Calculated properties

| Formula | Space group | Case | Theory | Result |
|---|---|---|---|---|
| Pd5Sn7 intermetallic | I4mm | -1.5% uniaxial strain along [100] | PBEsol | DOS near EF (about ±0.4 eV) 0.383 states/eV per atom; ΔE vs. the undeformed cell 1.500 meV per atom; uniaxial tensile stress (negative in compression) -1.529 GPa |
| Mg2TiPb intermetallic | C2/m | - | HISS | DOS near EF (about ±0.4 eV) 0.326 states/eV per atom |
| CuSnO3 | Pmma | - | rVV10 | DOS near EF (about ±0.4 eV) 0.433 states/eV per atom; spin polarization around the Fermi energy -61.42 %; largest local magnetic moment (spin contribution) 0.608 Bohr magnetons |
| Mg2Pd3Sb (magnesium palladium antimonide) | C2/m | - | PBEsol | DOS near EF (about ±0.4 eV) 0.349 states/eV per atom |
| Lu4HfZrN6 (lutetium hafnium zirconium nitride) | C2/m | - | PBEsol | DOS near EF (about ±0.4 eV) 0.174 states/eV per atom; VRH shear modulus G 168.6 GPa; E_VRH 401.7 GPa; ω_max(Γ) of the simulation cell 578.9 cm^-1; mixing energy relative to Lu2HfN3 and Lu2ZrN3 in the P-3m1 structure -0.239 meV per atom; Hill-averaged Poisson ratio 0.191 |
| YMnFeSi2 (yttrium manganese iron silicide) | I-4m2 | - | r2SCAN | DOS near EF (about ±0.4 eV) 0.485 states/eV per atom; spin polarization around the Fermi energy 15.03 %; largest local magnetic moment (spin contribution) 2.687 Bohr magnetons |
| NbSn3S8 (niobium tin sulfide) | P-3m1 | at 0.5 GPa | HSE06+D3(BJ) | DOS near EF (about ±0.4 eV) 0.254 states/eV per atom |
| MoVC (molybdenum vanadium carbide) | I-42d | - | r2SCAN | DOS near EF (about ±0.4 eV) 0.694 states/eV per atom |